Calculated properties

At the r2SCAN+rVV10 level, a short-circuited TiN(111)/ZrO2(001)/TiN(111) capacitor with a polar Pca2_1 film and Ti-terminated electrodes (8 cation planes thick, rock-salt TiN strained to fit the film, abrupt single-domain model, polarization counted from cubic fluorite, with 1/2 O removed and 1/2 N added for each outermost cation at its top interface, polarized away from the top interface, planes counted from the interface that the polarization points away from) (remark: not checked against measurements) shows an average cation Bader charge in cation layer 7 of 2.64 e and an average cation Bader charge in cation layer 8 of 1.90 e.